K2AlRhSeS3 in Cm, (1+1) SL; r2SCAN meta-GGA; formation enthalpy: -1.1 eV per atom